| Formula | Symmetry | Case | Method | Remark | Result |
|---|---|---|---|---|---|
| PdTa$_{2}$Se$_{6}$ | #12 | sulfur atom occupying a selenium lattice site (site 2 of 3), on 1 of 18 sublattice sites | rev-vdW-DF2 | doubtful: it includes the strain energy of another functional's geometry | energy of substitution -0.59 eV |
| (001)-oriented ZnAg$_{2}$Sc surface | #63 | thickness t = 6.9 Å | PBEsol | - | electronic DOS in a window of about ±0.2 eV centered on the Fermi energy 1.083 states/eV per atom |